triclinic BaHf6Ta2Sb4S24 (P1); r2SCAN; bulk modulus B 23 GPa
trigonal BaGa4O7 (P-31c); r2SCAN; bulk modulus B 150 GPa
rhombohedral Ba2PdSi (R3m); r²SCAN+rVV10; bulk modulus B 18 GPa
tetragonal La2GeTe (P4_2/mmc); r²SCAN+rVV10; bulk modulus B 57 GPa
triclinic ScTi3S6 (P-1); r2SCAN; bulk modulus B 65 GPa
1T-titanium(IV) sulfide (P-3m1); r²SCAN+rVV10; bulk modulus B 42 GPa; vs experiment: bulk modulus 45.9 GPa
monoclinic Co32Si15B (Cm); r2SCAN; bulk modulus B 229 GPa
orthorhombic YPb2Ge (Cmcm); LDA; bulk modulus B 62 GPa
tetragonal Pd13Be11Ga2 (P4/mmm); r2SCAN; bulk modulus B 183 GPa
rhombohedral Zn5InTe6 (R3m); r2SCAN; bulk modulus B 43 GPa
monoclinic ordered Ge0.5Si0.5O2 (C2); r2SCAN; bulk modulus B 37 GPa
triclinic TaNb38O40 (P1); r2SCAN; bulk modulus B 259 GPa
MgPtZn2 (I4/mmm); r2SCAN; bulk modulus B 125 GPa
TiFe3Co2N (P4/mmm); r2SCAN; bulk modulus B 203 GPa
CoRhGa2 (P4/mmm); r2SCAN; bulk modulus B 199 GPa
TlGaO2 (P-1); r2SCAN; bulk modulus B 46 GPa
orthorhombic nickel tantalate (NiTa2O6) (Pbcn); r²SCAN+U; bulk modulus B 201 GPa
KNaCuNbOTe3 (P21/c); r2SCAN; bulk modulus B 13 GPa
trigonal Co8NiCu6 (P3m1); r2SCAN; bulk modulus B 191 GPa
rhombohedral Ca2Pd6Si (R-3m); LDA; bulk modulus B 138 GPa
Li4MgPd4Al (Cmmm); r2SCAN; bulk modulus B 45 GPa
orthorhombic BaAlON (Cmce); r²SCAN+rVV10; bulk modulus B 91 GPa
orthorhombic Ni5GeSb (Cmcm); r2SCAN; bulk modulus B 61 GPa
monoclinic Sr4AgO6 (C2/c); r2SCAN; bulk modulus B 95 GPa
monoclinic MgNiIr5CdB2 (P2/m); r2SCAN; bulk modulus B 245 GPa
monoclinic Sn9As6OS2 (Cm); r2SCAN; bulk modulus B 40 GPa
tetragonal Co6Ni5Te2 (P4mm); r2SCAN; bulk modulus B 144 GPa
monoclinic Hf9N8Te8 (Pm); r2SCAN; bulk modulus B 67 GPa
tetragonal Tl2Ba3O6 (I4/mmm); r2SCAN; bulk modulus B 86 GPa
hexagonal Ni3Ga2Al (P6/mmm); r2SCAN; bulk modulus B 147 GPa
rhombohedral In9Sn7PTe15 (R-3m); r²SCAN+rVV10; bulk modulus B 48 GPa
orthorhombic Pd4AgHg3 (Cmmm); r2SCAN; bulk modulus B 133 GPa